DFT results

| Formula | Case | Theory | Remark | Initial-state In 1s binding energy relative to the average for indium in the defect-free film [eV] | In 1s binding energy shift in the initial-state approximation, relative to the same atom without the defect [eV] |
|---|---|---|---|---|---|
| amorphous InGaZnO_x (In/Ga/Zn molar ratio 4/2/3) | In atom (bonded to 6 O; 2.75 Å from the defect) at interstitial H (charge +1; as a hydroxyl; nearest metals Zn at 2.2 Å, Zn at 2.6 Å, In at 2.6 Å, In at 2.7 Å and In at 2.8 Å) | DFT (r2SCAN) | not checked against measurements; a learned potential made the glass; without the cell's charged background, about 0.2 eV higher per unit of positive charge; with the core hole its sign may differ | 0.08 | 0.32 |
| amorphous In-Ga-Zn oxide (In:Ga:Zn = 2:1:1) | In atom (bonded to 6 O; 3.97 Å from the defect) at an O vacancy (charge 0; the missing O was bonded to 1 In, 1 Ga and 1 Zn; nearest metals Zn at 1.5 Å, Ga at 1.7 Å, In at 2.1 Å, Ga at 2.9 Å and Zn at 3.5 Å) | DFT (r2SCAN) | not checked against measurements; a learned potential made the glass; with the core hole its sign may differ | 0.07 | -0.13 |
| a-InGaO (In:Ga = 3:1) | In atom (with a share of the trapped electrons; neighbours O at 2.11, 2.12 and 2.13 Å; nearest metal Ga at 2.59 Å; 3.33 Å from the defect) at interstitial H (charge -1; as a hydroxyl; nearest metals Ga at 2.5 Å, In at 2.6 Å, In at 2.9 Å, Ga at 3.0 Å and In at 3.1 Å) | DFT (r2SCAN) | not checked against measurements; a learned potential made the glass; metals trap two of the electrons, and in HSE06 such forms are almost never as stable as charge +1; without the cell's charged background, about 0.2 eV higher per unit of positive charge; with the core hole its sign may differ | 0.14 | -0.40 |
| a-InGaZnO4 (cooling rate 3 K/ps) | In atom (bonded to 5 O; 2.67 Å from the defect) at interstitial H (charge -1; as a hydroxyl; nearest metals Ga at 2.3 Å, Ga at 2.5 Å, In at 2.7 Å, In at 2.9 Å and Ga at 2.9 Å) | DFT (r2SCAN) | not checked against measurements; a learned potential made the glass; it may ionize in a larger cell; metals trap two of the electrons, and in HSE06 such forms are almost never as stable as charge +1; includes a lasting rearrangement of the glass; without the cell's charged background, about 0.2 eV higher per unit of positive charge; with the core hole its sign may differ | 0.34 | 0.05 |
| amorphous InGaZnO_x (In/Ga/Zn molar ratio 2/2/1) | In atom (with a share of the trapped electrons; neighbours O at 2.15, 2.17, 2.20 and 2.34 Å; nearest metal In at 2.85 Å; 2.62 Å from the defect) at interstitial H (charge -1; as a hydroxyl; nearest metals Ga at 2.4 Å, In at 2.6 Å, In at 2.6 Å, In at 2.6 Å and In at 2.9 Å) | DFT (r2SCAN) | not checked against measurements; a learned potential made the glass; it may ionize in a larger cell; metals trap two of the electrons, and in HSE06 such forms are almost never as stable as charge +1; without the cell's charged background, about 0.2 eV higher per unit of positive charge; with the core hole its sign may differ | -0.02 | 0.32 |
| amorphous InGaZnO_x (In/Ga/Zn molar ratio 3/2/1) | In atom (bonded to 6 O; 3.77 Å from the defect) at an O vacancy (charge 0; the missing O was bonded to 2 In and 1 Ga; nearest metals In at 1.8 Å, In at 2.3 Å, Ga at 2.6 Å, Ga at 3.0 Å and Ga at 3.3 Å) | DFT (r2SCAN) | not checked against measurements; a learned potential made the glass; it may ionize in a larger cell; with the core hole its sign may differ | -0.18 | 0.02 |
| amorphous InGaZnO_x (In/Ga/Zn molar ratio 4/1/1) | In atom (bonded to 5 O and 1 H; to 5 O without the defect; 2.37 Å from the defect) at interstitial H (charge -1; as H on metal; nearest metals Zn at 1.7 Å, In at 2.3 Å, In at 2.4 Å, In at 2.5 Å and In at 3.0 Å) | DFT (r2SCAN) | not checked against measurements; a learned potential made the glass; usually not the lowest form at this charge; includes a lasting rearrangement of the glass; without the cell's charged background, about 0.2 eV higher per unit of positive charge; with the core hole its sign may differ | 0.51 | 0.81 |
| amorphous-phase In2O3 | In atom (bonded to 6 O; 3.23 Å from the defect) at interstitial H (charge -1; as a hydroxyl; nearest metals In at 2.4 Å, In at 2.5 Å, In at 2.6 Å, In at 2.8 Å and In at 3.1 Å) | DFT (r2SCAN) | not checked against measurements; a learned potential made the glass; the structure isn't a minimum in HSE06; metals trap two of the electrons, and in HSE06 such forms are almost never as stable as charge +1; includes a lasting rearrangement of the glass; without the cell's charged background, about 0.2 eV higher per unit of positive charge; with the core hole its sign may differ | 0.00 | 0.18 |
| a-InZnO (In:Zn = 2:1) | In atom (bonded to 4 O; 3.65 Å from the defect) at interstitial H (charge -1; as H on metal; nearest metals In at 1.8 Å, In at 1.9 Å, Zn at 2.9 Å, In at 3.0 Å and Zn at 3.4 Å) | DFT (r2SCAN) | not checked against measurements; a learned potential made the glass; usually not the lowest form at this charge; without the cell's charged background, about 0.2 eV higher per unit of positive charge; with the core hole its sign may differ | 0.37 | -0.01 |
| amorphous In-Ga-Zn oxide (In:Ga:Zn = 1:3:2) | In atom (with a share of the trapped electrons; neighbours O at 2.10, 2.22, 2.30 and 2.49 Å; nearest metal Ga at 2.65 Å; 3.44 Å from the defect) at interstitial H (charge -1; as a hydroxyl; nearest metals Ga at 2.4 Å, Zn at 2.5 Å, Zn at 2.5 Å, Zn at 2.7 Å and Ga at 2.7 Å) | DFT (r2SCAN) | not checked against measurements; a learned potential made the glass; metals trap two of the electrons, and in HSE06 such forms are almost never as stable as charge +1; includes a lasting rearrangement of the glass; without the cell's charged background, about 0.2 eV higher per unit of positive charge; with the core hole its sign may differ | 0.20 | -0.14 |
| amorphous In-Ga-Zn oxide (In:Ga:Zn = 3:1:2) | In atom (bonded to 4 O and 1 H; to 5 O without the defect; 1.84 Å from the defect) at an O vacancy holding one H (charge +1; as H on metal; the missing O was bonded to 3 In and 1 Zn; nearest metals Zn at 1.7 Å, In at 2.2 Å, In at 2.5 Å, In at 2.6 Å and In at 3.4 Å) | DFT (r2SCAN) | not checked against measurements; a learned potential made the glass; includes a lasting rearrangement of the glass; without the cell's charged background, about 0.2 eV higher per unit of positive charge; with the core hole its sign may differ | 0.31 | 0.36 |
| amorphous InGaZnO_x (In/Ga/Zn molar ratio 2/1/2) | In atom (bonded to 5 O; 3.57 Å from the defect) at an O vacancy holding one H (charge +1; as H on metal; the missing O was bonded to 3 In and 1 Ga; nearest metals Ga at 1.9 Å, In at 2.2 Å, In at 2.4 Å, In at 2.5 Å and Ga at 3.4 Å) | DFT (r2SCAN) | not checked against measurements; a learned potential made the glass; without the cell's charged background, about 0.2 eV higher per unit of positive charge; with the core hole its sign may differ | 0.05 | 0.07 |
| amorphous InGaZnO_x (In/Ga/Zn molar ratio 1/1/2) | In atom (bonded to 4 O and 1 H; to 5 O without the defect; 1.90 Å from the defect) at an O vacancy holding two H (charge +2; as one H on metal and a hydroxyl; the missing O was bonded to 2 In and 2 Zn; nearest metals Zn at 1.8 Å, In at 2.1 Å, In at 2.4 Å, Zn at 3.0 Å and Ga at 3.4 Å) | DFT (r2SCAN) | not checked against measurements; a learned potential made the glass; without the cell's charged background, about 0.2 eV higher per unit of positive charge; with the core hole its sign may differ | 0.75 | 0.41 |
| amorphous In-Ga-Zn oxide (In:Ga:Zn = 10:1:1) | In atom (neighbours O at 2.00, 2.06, 2.11 and 2.23 Å; nearest metal In at 3.28 Å; 2.29 Å from the defect) at an O vacancy (charge +2; the missing O was bonded to 4 In; nearest metals In at 2.1 Å, In at 2.3 Å, In at 2.7 Å, In at 2.9 Å and In at 3.2 Å) | DFT (r2SCAN) | not checked against measurements; a learned potential made the glass; without the cell's charged background, about 0.2 eV higher per unit of positive charge; with the core hole its sign may differ | 0.64 | 0.71 |
| amorphous In-Ga-Zn oxide (In:Ga:Zn = 2:1:3) | In atom (with a share of the trapped electrons; neighbours O at 2.07, 2.19, 2.24 and 2.34 Å; nearest metal In at 2.98 Å; 3.42 Å from the defect) at an O vacancy holding one H (charge -1; as H on metal; the missing O was bonded to 2 In and 1 Zn; nearest metals Zn at 1.8 Å, In at 2.1 Å, In at 2.3 Å, In at 3.3 Å and In at 3.4 Å) | DFT (r2SCAN) | not checked against measurements; a learned potential made the glass; metals trap two of the electrons, and in HSE06 such forms are almost never as stable as charge +1; includes a lasting rearrangement of the glass; without the cell's charged background, about 0.2 eV higher per unit of positive charge; with the core hole its sign may differ | 0.20 | 0.34 |
| amorphous In-Ga-Zn oxide (In:Ga:Zn = 5:1:3) | In atom (bonded to 4 O and 1 H; to 5 O without the defect; 1.96 Å from the defect) at an O vacancy holding one H (charge +1; as H on metal; the missing O was bonded to 3 In and 1 Zn; nearest metals In at 2.0 Å, In at 2.2 Å, Zn at 2.2 Å, In at 2.7 Å and In at 3.5 Å) | DFT (r2SCAN) | not checked against measurements; a learned potential made the glass; without the cell's charged background, about 0.2 eV higher per unit of positive charge; with the core hole its sign may differ | 0.61 | 0.45 |